| Formula | Space group | Case | Method | Remark | Result |
|---|---|---|---|---|---|
| MgGeSn2O6 | R3 | Bi substituting for Sn (site 1 of 2), 1 in 8 | mBEEF | - | net spin moment of the cell 1 μB; largest spin moment on one atom 0.114 μB |
| In4Al2NP5 | #6 | neutral P interstitial (P_i), 24-site supercell | DFT (PBEsol) | doubtful: the cell isn't fully relaxed | net spin moment of the cell 0.626 μB; largest spin moment on one atom 0.090 μB |
| Ba2FeNbO6 | #225 | N incorporated on the O sublattice (N_O), 1 of 24 replaced | N12 | not the ground state; doubtful: the moment doesn't fit the electron count, so bands are partly filled on this k-mesh | net spin moment of the cell 18.11 μB; largest spin moment on one atom 3.854 μB |
| Li4OsH6 | #167 | Rh incorporated on the Os sublattice (Rh_Os), 1 of 4 replaced | r²SCAN+SOC | doubtful | net spin moment of the cell 0.394 μB; largest spin moment on one atom 0.143 μB; largest orbital moment on one atom, in size 0.002 μB |
| WAlO4 | #12 | Pt incorporated on the Al sublattice (Pt_Al), 1 of 8 replaced | DFT-LDA | doubtful | net spin moment of the cell 0.320 μB; largest spin moment on one atom 0.085 μB |
| orthorhombic LaScO3 | #62 | Cd incorporated on the Sc sublattice (Cd_Sc), 1 of 8 replaced | vdW-DF-cx | - | net spin moment of the cell 1 μB; largest spin moment on one atom 0.150 μB |
| YSeF | #62 | P incorporated on the Se sublattice (P_Se), 1 of 8 replaced | WC | doubtful: the moment doesn't fit the electron count, so bands are partly filled on this k-mesh | net spin moment of the cell 0.778 μB; largest spin moment on one atom 0.484 μB |
| LiCd2AlSe4 | #82 | neutral vacant Al site (Va_Al), 40-site supercell | HSE06 hybrid DFT | - | net spin moment of the cell 1 μB |
| ScFe4Ga | F-43m | Nb substituting for Sc, 1 in 4 | DFT (PBEsol) | doubtful | net spin moment of the cell 23.48 μB |
| RbTlClBr | #123 | neutral Rb interstitial (Rb_i), 32-site supercell | r2SCAN meta-GGA | - | net spin moment of the cell 1 μB; largest spin moment on one atom 0.105 μB |
| LaFeO3 | #74 | neutral Fe antisite on the La site (Fe_La), 40-site supercell | HSE12 | - | net spin moment of the cell 45 μB; largest spin moment on one atom 4.230 μB |
| CaCuAs | #157 | Co incorporated on the Cu sublattice (Co_Cu), 1 of 9 replaced | DFT (PBEsol) | - | net spin moment of the cell 1.926 μB; largest spin moment on one atom 1.460 μB |